Computed values

Q: What does HSE06 on r2SCAN geometries give for an O atom (bonded to 2 Ga and 1 Zn; 3.54 Å from the defect) at an O vacancy (charge 0; the missing O was bonded to 2 Ga and 1 Zn; nearest metals Ga at 1.5 Å, Ga at 1.8 Å, Zn at 2.7 Å, Ga at 3.4 Å and Zn at 3.5 Å) in amorphous InGaZnO_x (In/Ga/Zn molar ratio 1/3/2) (remark: such values missed their lab check; a learned potential made the glass)?
A: The quadrupole coupling C_Q of ¹⁷O is 4.64 MHz.

Task: estimate the HSE06 on r2SCAN geometries result for an O atom (bonded to 3 In; 3.29 Å from the defect) at an O vacancy (charge +2; the missing O was bonded to 1 In and 2 Ga; nearest metals Ga at 2.0 Å, In at 2.4 Å, Ga at 2.6 Å, Zn at 2.6 Å and In at 3.2 Å) in amorphous In-Ga-Zn oxide (In:Ga:Zn = 1:2:1) (remark: such values missed their lab check; a learned potential made the glass; includes a lasting rearrangement of the glass).
Answer: quadrupole coupling C_Q of ¹⁷O 5.12 MHz

Q: What does r²SCAN give for an O atom (bonded to 1 In and 3 Zn; to 2 In and 3 Zn without the defect; 3.66 Å from the defect) at an O vacancy (charge +2; the missing O was bonded to 1 In, 1 Ga and 1 Zn; nearest metals Ga at 2.0 Å, Zn at 2.1 Å, In at 2.3 Å, Ga at 2.6 Å and Ga at 3.3 Å) in low-density non-crystalline InGaZnO4 (mass density 5.53 g/cm³) (remark: such values missed their lab check; a learned potential made the glass; includes a lasting rearrangement of the glass)?
A: The quadrupole coupling C_Q of ¹⁷O is -3.87 MHz and the field-gradient asymmetry η is 0.40.

Task: estimate the LAK on r2SCAN geometries result for an O atom (bonded to 4 In at 2.11 to 2.32 Å) in amorphous In-Ga-Zn oxide (In:Ga:Zn = 2:1:1) (defect-free, quenched sample 4) (remark: such values missed their lab check; a learned potential made the glass).
Answer: quadrupole coupling C_Q of ¹⁷O 3.74 MHz